- La3GdCu2O8 (space group No. 99): r²SCAN+U net spin moment 0.0 μ_B/atom
- LaPtAg2 (space group No. 63): r2SCAN meta-GGA closest Pt–Ag contact distance 2.81 Å, closest La–Pt contact distance 2.91 Å
- La6SiSe2S3 (space group No. 12): r²SCAN+rVV10 imaginary part of the interband dielectric function at 3 eV 4.6, imaginary part of the interband dielectric function at 5 eV 6.3
- mu-Nb6Co7 (space group R-3m): r2SCAN meta-GGA Nb-4d N(EF) per eV per Nb atom 0.90, Co-3d N(EF) per eV per Co atom 0.73